Calculated properties

formula  space group  case  theory  remark  result
In6Ga4Al2GeSb11  Fmm2  -  DFT-r2SCAN  -  lattice constant a 8.844 Å; lattice constant b 8.915 Å; lattice constant c 38.30 Å
NbCoAl  I4mm  vanadium at the Nb position, substitution level 1/9  SevenNet-l3i5 (machine-learned potential)  -  substitution energy 0.09 eV
HfTe5  Cmcm  Ta(Hf), substitution level 1/6  DFT-HSE06  doubtful: it includes the strain energy of another functional's geometry  substitution energy 2.13 eV
Fe3Co4Pt3Ni2  Pm  Au(Ni) (13-fold site), substitution level 1/6  DFT-r2SCAN  -  lattice constant a 6.470 Å; lattice constant b 2.811 Å; lattice constant c 8.454 Å; mean distance from the doped site to its 13 nearest neighbours 2.721 Å; change in volume per atom 1.764 %
NbTe4  C2/c  Sn substituting for Nb, 1 in 6  DFT-HSE06  doubtful: it includes the strain energy of another functional's geometry  substitution energy 2.95 eV
Al6C3N2  R-3m  S(C) (6-fold site), substitution level 1/12  DFT-PBEsol  -  theoretical gap between filled and empty levels 0.000 eV
InGa7P5As3  Pm  Si(Ga) (site 2 of 7), substitution level 1/28  DFT-PBEsol  doubtful  substitution energy 1.10 eV
Rh3Cu7  C2/m  -  DFT-PBEsol  -  elastic Debye temperature 352.4 K
L10 NbIr  -  Pd(Nb), substitution level 1/16  r2SCAN+SOC  -  density of states within about 0.4 eV of the Fermi level 0.756 states/eV per atom
BaAuIn2Ge  I4mm  Mg(In), substitution level 1/10  DFT-PBEsol  doubtful  substitution energy -0.17 eV
Mo4SSe4Te3  Cm  neutral Mo(Te) (site 1 of 3), calculated in a cell of 24 atoms  DFT (LDA)  doubtful: the moment doesn't fit the electron count, so bands are partly filled on this k-mesh  net spin moment of the cell 1.768 μB; largest spin moment on one atom 0.979 μB
Y2Cu2P3  P-1  neutral P vacancy (4-fold site), 28-atom cell  HISS  -  density of states within about 0.4 eV of the Fermi level 0.117 states/eV per atom